First-principles data

## Ca3Y3Sn4 [Amm2, No. 38]
r²SCAN results
(ρλ)_max (worst transport axis): 62.8 ×10⁻¹⁶ Ω m²

## Sc6As2P3Se [C2/m, No. 12]
r²SCAN results
heat of formation: -1.73 eV per atom

## SrPb2HgF8 [Pmmm, No. 47]
r²SCAN with spin–orbit coupling results
magnitude of the valence-band spin splitting: 0.00 meV
VB spin-splitting coefficient α: 0.00 eV Å
spin-splitting energy ΔE (CB): 0.00 meV
conduction-band spin-splitting coefficient α: 0.00 eV Å

## YAu2ZnAl [I-4m2, No. 119]
r²SCAN results
(ρλ)_max (worst transport axis): 14.6 ×10⁻¹⁶ Ω m²

## Li4BeBr6 [Cc, No. 9]
r²SCAN+rVV10 results
electron effective mass me* at 6° from c: 0.41 mₑ
me* perpendicular to that axis: 0.42 mₑ

## Ta13Nb3 [Amm2, No. 38]
r²SCAN results
PDOS(EF) of tantalum 5d orbitals per eV per atom of Ta: 1.09
PDOS(EF) of niobium 4d orbitals per eV per atom of Nb: 1.06

## FeV2Se4 [C2/m, No. 12]
r²SCAN results
(ρλ)_max (worst transport axis): 260 ×10⁻¹⁶ Ω m²

## Co(H2PO2)Cl·H2O [Pbca, No. 61]
r²SCAN+U+rVV10 results
⟨V_Bader⟩(Co): 9.7 Å³
⟨V_Bader⟩(H): 5.7 Å³
⟨V_Bader⟩(P): 4.9 Å³
⟨V_Bader⟩(O): 15.3 Å³
⟨V_Bader⟩(Cl): 28.3 Å³

## Ra2N2I [C2/c, No. 15]
HSE results
largest absolute integrated magnetization in any N atomic sphere: 0.13 μB

## Ba3Zn3Al [C2/m, No. 12]
r²SCAN results
Ba 5p PDOS per atom integrated over occupied states: 6.0
mean energy of the filled barium 5p states measured from the Fermi level: -14.22 eV
Zn 3d PDOS per atom integrated over occupied states: 10
mean energy of the filled zinc 3d states measured from the Fermi level: -7.26 eV
Al 3p PDOS per atom integrated over occupied states: 3.5
mean energy of the filled aluminum 3p states measured from the Fermi level: -1.68 eV

## PbPuF6 [R-3m, No. 166]
r²SCAN results
heat of formation: -3.32 eV per atom

## Rh6BSb2 [C2/m]
r²SCAN results
Sb 5p PDOS per atom integrated over occupied states: 3.0
mean energy of the filled antimony 5p states measured from the Fermi level: -5.15 eV

## Sc6CuIn2 [P-62m, No. 189]
r²SCAN results
colour parameter L*: 74
CIELAB red-green coordinate a*: 4
b* coordinate in CIELAB colour space: 4
colour coordinate C* (CIELAB): 6

## CaCu3V4O12 [R-3, No. 148]
HSE results
calculated lowest direct bandgap: 1.86 eV

## Ba2IrO4 [I4/mmm, No. 139]
r²SCAN results
transport spin polarization: -66 %

## Cs2KAs [P6_3/mmc, No. 194]
r²SCAN+rVV10 shifted to the HSE06 gap results
refractive index at 589 nm (E ⊥ c): 1.24
real part of the refractive index for E ∥ c at 589 nm: 2.31